r²SCAN predicts that RuPd₃As₂ in Ibam has an electric field gradient (EFG) Vzz at ruthenium nuclei of -2.57 ×10²¹ V/m², a Ru quadrupolar asymmetry parameter ηQ of 0.16, a magnitude of the Ru quadrupole coupling constant of 28.6 MHz, a highest ν_NQR(Ru) of 8.52 MHz, an electric field gradient (EFG) Vzz at arsenic nuclei of -13.9 ×10²¹ V/m² and an As quadrupolar asymmetry parameter ηQ of 0.70.
r²SCAN+U+rVV10 predicts that Ni₃(P₂O₇)₂ in P1̄ has a formation energy from the elements of -1.92 eV/atom.